First-principles data

With DFT-r2SCAN, we obtain for molybdenum impurity at the Σ5 (210)[001] symmetric tilt boundary in fcc copper (Cu-site substitution, solute areal density 3.5 nm⁻²) (remark: the functionals differ on the solute's moment) a m_Mo, magnetic moment of the Mo solute of 0.55 μ_B.